r2SCAN+D3(BJ) predicts that Sc3GaCdZnO8 (space group R3m, no. 160) has a stiffness matrix element C33 of 263.0 GPa, a stiffness matrix element C44 of 53.88 GPa, a Hill-averaged Poisson ratio of 0.331, a longitudinal sound velocity vl (polycrystalline) of 7.049 km s⁻¹, an aggregate shear-wave velocity VS of 3.545 km s⁻¹ and a Debye temperature ΘD from the average sound velocity of 517.7 K.